First-principles data

We ran r²SCAN on a neutral Se vacancy (site 2 of 4) in CrPSe4 in P-1 (36-atom cell) and found that its total spin moment m$_{s}$ of the cell is 18 Bohr magnetons and its maximum local spin moment is 3.072 Bohr magnetons.

We ran DFT-LDA on a neutral zinc-site vacancy (VZn) (site 1 of 4) in ordered ZnS$_{0.75}$Te$_{0.25}$ in R3m, #160 (32-atom supercell) (remark: doubtful) and found that its total spin moment m$_{s}$ of the cell is 0.000 Bohr magnetons.

We ran r2SCAN+D3(BJ)-ATM on C substituting for N (next to 4 Al) in Ga4Al3N3P4 in Cm (1 in 9) (remark: doubtful) and found that its total spin moment m$_{s}$ of the cell is 0.000 Bohr magnetons and its maximum local spin moment is 0.000 Bohr magnetons.

We ran HSE03 on nitrogen-site oxygen (ON) in FeCo$_{2}$InN in P4/mmm, #123 (1 of 6 replaced) and found that its total spin moment m$_{s}$ of the cell is 27.12 Bohr magnetons and its maximum local spin moment is 2.428 Bohr magnetons.

We ran r2SCAN+rVV10 on niobium-site chromium (CrNb) in B1 niobium monocarbide (1 of 16 replaced) (remark: doubtful) and found that its total spin moment m$_{s}$ of the cell is 1.353 Bohr magnetons.

We ran r²SCAN on gold-site manganese (MnAu) (site 2 of 2) in TlAu$_{3}$O$_{6}$ in C2/m, #12 (1 of 9 replaced) and found that its total spin moment m$_{s}$ of the cell is 4 Bohr magnetons and its maximum local spin moment is 3.330 Bohr magnetons.

When neutral hydrogen at an interstitial site (H$_{i}$) in AlSCl in P2$_{1}$/m, #11 (48-atom supercell) is calculated with LAK, the total spin moment m$_{s}$ of the cell is 1 Bohr magnetons and the maximum local spin moment is 0.275 Bohr magnetons.

We ran TASK on oxygen-site chlorine (ClO) (3-fold site) in BaMnS$_{2}$O$_{8}$ in R$\bar{3}$, #148 (1 of 32 replaced) and found that its total spin moment m$_{s}$ of the cell is 19 Bohr magnetons and its maximum local spin moment is 4.696 Bohr magnetons.

We ran GGA-PBEsol on a neutral hafnium-site vacancy (VHf) in ordered Hf$_{0.25}$Ti$_{0.75}$Zn in P4/mmm, #123 (32-atom supercell) (remark: doubtful: the moment doesn't fit the electron count, so bands are partly filled on this k-mesh) and found that its total spin moment m$_{s}$ of the cell is 0.591 Bohr magnetons and its maximum local spin moment is 0.065 Bohr magnetons.

We ran r2SCAN+D3(BJ)-ATM on a neutral zirconium-on-tellurium antisite (ZrTe) in a sheet of zirconium monotelluride (ZrTe) (36-atom supercell) (remark: doubtful) and found that its total spin moment m$_{s}$ of the cell is 2.001 Bohr magnetons.

When Cu substituting for Mg (site 2 of 2) in Mg2Cd2HgS5 in P1 (1 in 6) is calculated with r²SCAN, the total spin moment m$_{s}$ of the cell is 1 Bohr magnetons and the maximum local spin moment is 0.414 Bohr magnetons.

When tin-site chromium (CrSn) in pyrochlore lanthanum stannate (1 of 8 replaced) is calculated with GGA-PBEsol, the total spin moment m$_{s}$ of the cell is 2 Bohr magnetons and the maximum local spin moment is 1.790 Bohr magnetons.

When selenium-site antimony (SbSe) in AgGaSSe in I2$_{1}$2$_{1}$2$_{1}$, #24 (Sb doping level: 10%) is calculated with mTASK, the total spin moment m$_{s}$ of the cell is 1 Bohr magnetons and the maximum local spin moment is 0.267 Bohr magnetons.

We ran GGA-PBEsol on a neutral aluminum-site vacancy (VAl) in Mn$_{4}$AlSnC$_{2}$ in P$\bar{6}$m2, #187 (32-atom supercell) (remark: not the ground state; doubtful) and found that its total spin moment m$_{s}$ of the cell is 29.12 Bohr magnetons.

When vanadium-site rhenium (Re$_{V}$) in zircon-type scandium vanadate in I4$_{1}$/amd, #141 (1 of 8 replaced) is calculated with GGA-PBEsol, the total spin moment m$_{s}$ of the cell is 1.936 Bohr magnetons.

When a neutral copper interstitial (Cu$_{i}$) in Na$_{5}$CuO$_{2}$Te in P4/mmm, #123 (36-atom supercell) is calculated with GGA-PBEsol, the total spin moment m$_{s}$ of the cell is 0.991 Bohr magnetons and the maximum local spin moment is 0.286 Bohr magnetons.

When zinc-site ruthenium (RuZn) in wurtzite zinc(II) selenide in P6$_{3}$mc, #186 (1 of 18 replaced) is calculated with AM05 (remark: doubtful: a missing or small moment may come from starting with too little spin, or none), the total spin moment m$_{s}$ of the cell is 1.999 Bohr magnetons and the maximum local spin moment is 1.264 Bohr magnetons.

We ran rVV10 on a neutral selenium-site vacancy (VSe) (site 1 of 3) in HfSn$_{2}$Se$_{6}$ in P$\bar{3}$m1, #164 (36-atom supercell) (remark: doubtful: the moment doesn't fit the electron count, so bands are partly filled on this k-mesh) and found that its total spin moment m$_{s}$ of the cell is 0.595 Bohr magnetons and its maximum local spin moment is 0.067 Bohr magnetons.

When a neutral hafnium-site vacancy (VHf) in ordered Hf$_{0.5}$Zr$_{0.25}$Ti$_{0.25}$O$_{2}$ in P$\bar{4}$2m, #111 (24-atom supercell) is calculated with LAK, the total spin moment m$_{s}$ of the cell is 4 Bohr magnetons and the maximum local spin moment is 0.551 Bohr magnetons.

When P substituting for S in UOS in P4/nmm (1 in 8) is calculated with GGA-PBEsol, the total spin moment m$_{s}$ of the cell is 14.25 Bohr magnetons and the maximum local spin moment is 1.517 Bohr magnetons.

When Sc substituting for Pb (site 2 of 2) in LiTlPb2O6 in R3 (1 in 8) is calculated with DFT-LDA, the total spin moment m$_{s}$ of the cell is 0.999 Bohr magnetons and the maximum local spin moment is 0.118 Bohr magnetons.

When a neutral indium-site vacancy (VIn) in CuIn$_{4}$AlO$_{8}$ in F$\bar{4}$3m, #216 (28-atom supercell) is calculated with HISS, the total spin moment m$_{s}$ of the cell is 3 Bohr magnetons and the maximum local spin moment is 0.973 Bohr magnetons.

We ran GGA-PBEsol on a neutral Fe vacancy (next to 2 Mn and 6 Si) in MnFeSi in P3m1 (36-atom cell) (remark: not the ground state) and found that its total spin moment m$_{s}$ of the cell is 10.06 Bohr magnetons and its maximum local spin moment is 2.133 Bohr magnetons.

When a neutral barium interstitial (Ba$_{i}$) in BaRuSbO$_{6}$ in P312, #149 (27-atom supercell) is calculated with r²SCAN, the total spin moment m$_{s}$ of the cell is 7 Bohr magnetons and the maximum local spin moment is 1.958 Bohr magnetons.

When N substituting for O in SrLu2O4 in I41/amd (1 in 16) is calculated with GGA-PBEsol, the total spin moment m$_{s}$ of the cell is 0.999 Bohr magnetons and the maximum local spin moment is 0.479 Bohr magnetons.

When indium-site zinc (ZnIn) in BaInCrF$_{6}$ in P3m1, #156 (1 of 6 replaced) is calculated with r²SCAN, the total spin moment m$_{s}$ of the cell is 19 Bohr magnetons and the maximum local spin moment is 2.542 Bohr magnetons.

When silicon-site rhenium (ReSi) in nickel(II) orthosilicate spinel (1 of 8 replaced) is calculated with rev-vdW-DF2 (remark: doubtful), the total spin moment m$_{s}$ of the cell is 29 Bohr magnetons and the maximum local spin moment is 1.547 Bohr magnetons.

We ran r²SCAN on Pu substituting for U in K4BaU3O12 in Im-3m (1 in 6) and found that its total spin moment m$_{s}$ of the cell is 2 Bohr magnetons and its maximum local spin moment is 1.876 Bohr magnetons.

We ran mTASK on Ge substituting for P in Mg3Pb3P2TeO14 in P321 (1 in 4) and found that its total spin moment m$_{s}$ of the cell is 0.999 Bohr magnetons and its maximum local spin moment is 0.111 Bohr magnetons.

We ran r²SCAN on vanadium-site tin (Sn$_{V}$) (site 2 of 2) in HfV$_{2}$MoO$_{10}$ in Pmn2$_{1}$, #31 (1 of 4 replaced) and found that its total spin moment m$_{s}$ of the cell is 1 Bohr magnetons and its maximum local spin moment is 0.597 Bohr magnetons.

We ran GGA-PBEsol on phosphorus-site germanium (GeP) in ordered AlP$_{0.25}$As$_{0.75}$ in I$\bar{4}$2m, #121 (1 of 5 replaced) (remark: doubtful) and found that its total spin moment m$_{s}$ of the cell is 0.295 Bohr magnetons and its maximum local spin moment is 0.038 Bohr magnetons.

We ran PBEsol+SOC on a neutral Cl interstitial in TlHgInCl6 in P312 (27-atom cell) and found that its total spin moment m$_{s}$ of the cell is 1 Bohr magnetons, its maximum local spin moment is 0.465 Bohr magnetons and its maximum absolute m$_{orb}$ over all atomic sites is 0.017 Bohr magnetons.